## monoclinic gallium oxide, Re_Ga, charge +3, spin 1/2, on the Ga site with 6 O at a mean 2.00 Å, about Cs symmetry, nucleus: Ga with 6 O at 1.89 to 2.16 Å, 3.17 Å from the atom with the most spin, mean of 2 alike
r2SCAN on HSE06 geometries results
quadrupole coupling eQVzz/h of ⁶⁹Ga: 17.7 MHz
net spin on the atom (in its Voronoi cell): 0.014 electrons

## wurtzite GaN [P63mc], Mg on Ga's site next to Zn on Ga's site, charge -1, spin 1/2, about C1 symmetry, nucleus: Ga with 4 N at 1.92 to 1.95 Å, 1.92 Å from the atom with the most spin, mean of 2 alike
hybrid DFT (HSE06) results
remark: the sign means little, as η is near 1
quadrupole coupling eQVzz/h of ⁶⁹Ga: 3.84 MHz
field-gradient asymmetry η: 0.91